Calculated properties

compound  space group  functional  compression modulus [GPa]
TaNbC2  P-6  PBEsol  262
ordered Hf₀.₂₅Zr₀.₇₅Cl₂  No. 160  PET-OMat-S+D3(BJ) (machine-learned potential)  42